WCoNiSi6 (tungsten cobalt nickel silicide) (space group P3m1) | MACE-MPA-0 (machine-learned potential) | C44 86.49 GPa
CoRh4Al5 (space group P4/m) | PET-OMat-S (machine-learned potential) | C44 110.5 GPa | Poisson's ratio (Voigt–Reuss–Hill average) 0.285 | aggregate compressional wave velocity V_P 6.365 km/s | transverse acoustic velocity v_T in polycrystalline form 3.490 km/s | Debye temperature (elastic) 490.8 K
WCa2TeO8 (space group I-4) | SevenNet-0 (machine-learned potential) | C44 18.00 GPa | Poisson's ratio (Voigt–Reuss–Hill average) 0.364 | aggregate compressional wave velocity V_P 4.283 km/s | transverse acoustic velocity v_T in polycrystalline form 1.982 km/s | Debye temperature (elastic) 278.0 K
AlNbC2 (space group P63mc) | MACE-MPA-0+D3(BJ) (machine-learned potential) | C44 40.77 GPa | Poisson's ratio (Voigt–Reuss–Hill average) 0.355 | aggregate compressional wave velocity V_P 6.513 km/s | transverse acoustic velocity v_T in polycrystalline form 3.086 km/s | Debye temperature (elastic) 438.5 K
In2GaAlO4 (space group P-3m1) | MACE-MPA-0 (machine-learned potential) | C44 35.78 GPa | Poisson's ratio (Voigt–Reuss–Hill average) 0.289 | aggregate compressional wave velocity V_P 5.903 km/s | transverse acoustic velocity v_T in polycrystalline form 3.218 km/s | Debye temperature (elastic) 454.8 K
Cs2K3CuO2Te (space group P-4m2) | MACE-MPA-0 (machine-learned potential) | C44 6.46 GPa | Poisson's ratio (Voigt–Reuss–Hill average) 0.312 | aggregate compressional wave velocity V_P 3.100 km/s | transverse acoustic velocity v_T in polycrystalline form 1.621 km/s | Debye temperature (elastic) 166.8 K
Sc4YN5 (scandium yttrium nitride) (space group R-3m) | DFT-PBEsol | C44 152.8 GPa | Poisson's ratio (Voigt–Reuss–Hill average) 0.197 | aggregate compressional wave velocity V_P 9.196 km/s | transverse acoustic velocity v_T in polycrystalline form 5.648 km/s | Debye temperature (elastic) 816.1 K
Zr3V2CN4 (space group R-3m) | PET-OMat-S (machine-learned potential) | C44 144.4 GPa | Poisson's ratio (Voigt–Reuss–Hill average) 0.264 | aggregate compressional wave velocity V_P 7.822 km/s | transverse acoustic velocity v_T in polycrystalline form 4.429 km/s | Debye temperature (elastic) 661.3 K